Computed values

BLYP+D3 run on ZnO (F-43m), H_O center, site fraction 1/16 (remark: doubtful) finished: substitution energy = 4.72 eV
SevenNet-0 (machine-learned potential) run on Ba4N2F (R-3m), O substituting for N, 1 in 8 finished: substitution energy = -3.84 eV
r²SCAN run on BeAg2GeSe4 (I-4), As_Se center, site fraction 1/16 finished: substitution energy = 1.43 eV
BLYP run on Y2Pt3NiGe4 (C222), Ga_Ge center (site 2 of 3), site fraction 1/12 (remark: doubtful: it includes the strain energy of another functional's geometry) finished: substitution energy = -0.55 eV
HSE run on Hf2TiPd4As4 (P1), Zr_Hf center (15-fold site), site fraction 1/6 (remark: doubtful: it includes the strain energy of another functional's geometry) finished: substitution energy = -0.29 eV
r2SCAN+rVV10 run on Zn2SiO4-V (Imma), Mg substituting for Zn (site 3 of 3), 1 in 8 finished: substitution energy = -3.01 eV
WC run on Nb3MoAl2C2 (P3m1), Ta_Nb center (site 1 of 3), site fraction 1/12 (remark: doubtful: it includes the strain energy of another functional's geometry) finished: substitution energy = -0.03 eV
r²SCAN run on eta2-CuAl, substitutional bismuth on the aluminum site (next to 5 Al and 6 Cu), 1-in-15 replacement finished: substitution energy = 2.20 eV
r2SCAN+SOC run on Ti2Ag (I4/mmm), Au_Ti center, site fraction 1/18 (remark: doubtful: it includes the strain energy of another functional's geometry) finished: substitution energy = -0.21 eV
r²SCAN run on B-V2O5 (C2/c), Mo substituting for V, 1 in 12 finished: substitution energy = 0.98 eV
GGA-PBEsol run on Ba2SrIn2As4 (P-1), Sb_As center (3-fold site), site fraction 1/16 finished: substitution energy = 0.31 eV
PET-MAD-S 1.6 (machine-learned potential) run on Pt3Se4 (R-3m), P_Se center (site 2 of 2), site fraction 1/16 (remark: doubtful: it includes the strain energy of another functional's geometry) finished: substitution energy = 0.02 eV
PBEsol+D3(BJ) run on Cd2Ge2P3As (C2), Te substituting for As, 1 in 4 (remark: doubtful: it includes the strain energy of another functional's geometry) finished: substitution energy = 0.76 eV
SevenNet-l3i5 (machine-learned potential) run on RbKCa2Sb2 (P4mm), Ba substituting for Rb, 1 in 4 finished: substitution energy = -0.69 eV
r2SCAN+D3(BJ) run on N5S5Cl (C2/c), As_N center (site 1 of 3), site fraction 1/20 (remark: doubtful) finished: substitution energy = -0.02 eV
GGA-PBEsol run on LaAuGa2Al4 (P4/mmm), Cd_Ga center, site fraction 1/8 finished: substitution energy = 0.57 eV